Calculated properties

Crystal  Case  Functional  Remark  Result
hydrogen-terminated Si(110) surface  reaction Si2H6(g) + H* → SiH3* + SiH4(g) (exchange with a surface group; the molecule's Si atom gives one of its own H atoms to the leaving group, and takes the surface's) at a surface Si atom, cell cross-section 1.25 nm² parallel to the surface  transition-state theory on RPBE//r2SCAN+rVV10  not checked against measurements  log10 of the gas-surface reaction rate in s⁻¹ per free site at a reactant gas pressure of 1 Torr and 400 °C -11.4; log10 of the gas-surface reaction rate in s⁻¹ per free site at a reactant gas pressure of 1 Torr and 600 °C -8.0; log10 of the gas-surface reaction rate in s⁻¹ per free site at a reactant gas pressure of 1 Torr and 800 °C -5.8; log10 of the gas-surface reaction rate in s⁻¹ per free site at a reactant gas pressure of 1 Torr and 1000 °C -4.3
α-cristobalite SiO2(101) with 4.9 single silanols per nm²  etch step (*O)GeF3 + H2O(g) → *OH + GeF3(OH)(g) (H2O breaking the last Ge-O back bond; once the site has reacted with 2 HF; Ge in place of the reacting Si atom; the site also has a dative bond to *OH), 1.63 nm² cell  transition-state theory on HSE06-D3(BJ)//r2SCAN+rVV10  r2SCAN+rVV10 missed its lab check on barriers; the products lie above the transition state  log₁₀[r(1 Torr, 250 °C)/s⁻¹] for reaction from the gas phase (r per free site) -1.5; log₁₀[r(1 Torr, 600 °C)/s⁻¹] for reaction from the gas phase (r per free site) -0.3; log base 10 of the per-second reaction rate constant of the adsorbed species at 25 °C -3.6; log base 10 of the per-second reaction rate constant of the adsorbed species at 250 °C 3.6; log base 10 of the per-second reaction rate constant of the adsorbed species at 600 °C 7.5